DFT results

[r²SCAN] magnesium tantalum nitride MgTaN₂ (#194), (101̄3) slab: surface energy γ = 2.26 J/m^2
[r2SCAN+rVV10] C₂₂H₃ (#2): volume per atom = 8.2 Å3/atom
[r2SCAN+rVV10] ordered Ga₀.₂Al₀.₈As (#160): volumetric mass density = 4.04 g/cc, energy above the lowest-energy combination of other phases = 4 meV/atom, cohesion energy = 3.90 eV per atom
[r²SCAN] tungsten silicide WSi (#187): heat of formation = -0.04 eV per atom